Task: estimate the optB88-vdW on rescaled r²SCAN+rVV10 geometries result for brittle cleavage parallel to the (001) crystallographic plane of P in #64 (A17-type lattice (a < c < b), cut across a 0.76 Å gap between atomic planes) (remark: not checked against measurements).
Answer: work of cleavage into two relaxed (1×1) surfaces 1.782 J m-2, sum of the unrelaxed surface energies of the two cleavage faces (γ1 + γ2) 1.914 J m-2 and maximum cohesive stress σ_max for rigid separation, estimated at the r2SCAN+rVV10 peak position 10.1 GPa